Calculated properties

1. Ga2InZr2 (P4/mbm), lead at the gallium position (PbGa), 1 in 12: LDA (remark: doubtful: it includes the strain energy of another functional's geometry) energy of substitution 2.0 eV